DFT results

Compound & Symmetry & System & Theory & Remark & Result \\
\hline
CsBSe$_2$ & C2/c, monoclinic & - & r2SCAN+rVV10 & - & 5p orbital population per Cs atom (occupied states) 6.0; VBM-referenced center of mass of the occupied Cs 5p partial DOS -8.40 eV; 2p orbital population per B atom (occupied states) 2.3; 4p orbital population per Se atom (occupied states) 4.5; VBM-referenced center of mass of the occupied Se 4p partial DOS -2.35 eV \\
C$_{4}$Cr$_{4}$U & I4/m & - & DFT (r2SCAN) & - & Drude plasma frequency 1.74 eV; Fermi-surface rms average of v$_F$ 1.91 ×10⁵ m/s; resistivity–mean free path product (ρλ) 33.3 ×10⁻¹⁶ Ω m²; ω$_p$,min 1.64 eV; largest principal plasma frequency 1.79 eV; electrical resistivity times electron mean free path (ρ·λ) for transport along the best axis 33.0 ×10⁻¹⁶ Ω m² \\
C8H12Cl3N5Os & C2/c & 189Os Mössbauer spectrum & r2SCAN+rVV10 & - & Os isomer shift relative to a ¹⁸⁹Ir source -0.78 mm/s \\
Sn$_2$ScY$_2$ & P4/mbm, tetragonal & - & DFT (r2SCAN) & metallic, and in good metals electrons carry most of the heat & K/μ 1.53; longitudinal sound velocity v$_L$ 4.84 km s⁻¹; shear sound velocity 2.86 km s⁻¹; mean sound speed 3.17 km s⁻¹; Debye temperature θ$_D$ 315 K; minimum phonon thermal conductivity 0.65 W m⁻¹ K⁻¹ \\
PtZrGe & Pnma, orthorhombic & - & DFT (r2SCAN) & - & imaginary part of the interband dielectric function at 0.5 eV 28; imaginary part of the interband dielectric function at 0.75 eV 21; imaginary part of the interband dielectric function at 1 eV 24; imaginary part of the interband dielectric function at 1.25 eV 32; imaginary part of the interband dielectric function at 1.5 eV 29; imaginary part of the interband dielectric function at 2 eV 23 \\
HfZr2TiO & P4/mmm & - & DFT (r2SCAN) & - & Hf 5d projected DOS at the Fermi level (states/eV per Hf atom) 1.15; Zr 4d projected DOS at the Fermi level (states/eV per Zr atom) 0.80; Ti 3d projected DOS at the Fermi level (states/eV per Ti atom) 1.26; O 2p projected DOS at the Fermi level (states/eV per O atom) 0.034 \\
Ba$_6$Sb$_2$AsI$_3$ & C2/m, monoclinic & - & r2SCAN+rVV10 & - & As NQCC (absolute value) 22.9 MHz; maximum arsenic nuclear quadrupole resonance (NQR) frequency 11.4 MHz \\
InRh$_2$Mg$_2$Sc$_5$ & P4/mbm, tetragonal & - & DFT (r2SCAN) & - & volume per atom 22.0 A^3/atom \\
Ni$_4$ZrHf$_2$P$_4$ & Pm, monoclinic & - & hybrid DFT (HSE06) & - & calculated energy gap 0.00 eV \\
PbTlO$_2$Br & P2$_1$/m, monoclinic & - & r2SCAN+rVV10 & - & Tl–O nearest-neighbor distance 2.21 Å; Pb–O nearest-neighbor distance 2.36 Å; Tl–Br nearest-neighbor distance 2.65 Å \\
ULuBa$_2$O$_6$ & Fm$\bar{3}$m, cubic & - & hybrid DFT (HSE06) & - & calculated energy gap 4.10 eV \\
InHf$_4$SiC$_2$ & P$\bar{6}$m2, hexagonal & - & DFT (r2SCAN) & - & g(E$_F$) 0.34 per eV per atom \\
CoLaGe & P4/nmm, tetragonal & - & DFT (r2SCAN) & - & single-crystal elastic constant C11 134 GPa; single-crystal elastic constant C12 20.1 GPa; single-crystal elastic constant C13 40.7 GPa; single-crystal elastic constant C33 91.2 GPa; single-crystal elastic constant C44 21.3 GPa; single-crystal elastic constant C66 62.1 GPa \\
ordered W$_{0.2}$Mo$_{0.8}$ & I4/m, tetragonal & - & DFT (r2SCAN) & - & volume per atom 15.7 A^3/atom \\
Rh$_6$MnMo & P4/mmm, tetragonal & - & DFT (r2SCAN) & - & g(E$_F$) 0.66 per eV per atom \\
TmCrB4 & Pbam & - & hybrid DFT (HSE06) & 4f levels left out & calculated energy gap 0.00 eV \\